DFT results

## an adatom of Cl on free-standing monolayer 1T-PtSe2
hybrid DFT (HSE06) results
remark: not checked against measurements
binding energy of the free neutral atom to the sheet (positive if bound): 1.01 eV

## amorphous SiO₂ with a methylated surface, used as a model of SiOCH, having 2.8 Si-CH₃ and 1.4 OH per square nanometer, AlCl3 adsorbed, 1.45 nm² cell, gas at 10 Pa
transition-state theory on ωB97M-V//r2SCAN+rVV10 results
remark: not checked against measurements; one patch of a glass that a learned potential made; the slab may have a lower form
log10 of the equilibrium fractional coverage by the intact molecule at 250 °C, ignoring reactions: -0.2

## antipolar orthorhombic (Pbca) HfO2 with Sr on 6.25% of the cation sites and compensating vacancies on 3.12% of the O sites, with the dopants filling adjacent cation planes in turn, normal to the polar phase's b axis, stress-free, Hf30Sr2O62 cell
r2SCAN+rVV10 results
cell volume divided by the number of cation sites: 33.56 Å³

## InCp adsorbed on hydroxylated wurtzite ZnO(0001), with 5.6 bridging OH per nm², coverage 0.92 per nm², intact
r2SCAN+rVV10 results
remark: partly dissociated, with a bond stretched by over 18%; the slab has an unscreened polarization field; a bond of the surface opens
deformation energy of the substrate: 1.78 eV
deformation energy of the adsorbate: 0.53 eV
interaction term of the adsorption energy, with adsorbate and surface in their deformed geometries: -3.71 eV
adsorption energy contribution from nonlocal vdW correlation: -0.34 eV